formula & case & method & remark & energy relative to the same capacitor with a polar film [meV per formula unit] & part of the energy relative to the polar capacitor that comes from the two interfaces and the field [J/m²] \\
\hline
short-circuited Ni(001)/ZrO$_2$(100)/Ni(001) capacitor with a tetragonal (P42/nmc) film & 8 cation planes thick, clamped to the polar phase's lattice, pseudocubic indices, fourfold axis in the plane along the polar phase's long axis, fcc Ni strained to fit the film, abrupt single-domain model & r2SCAN+rVV10 & not checked against measurements & 54 & 0.20 \\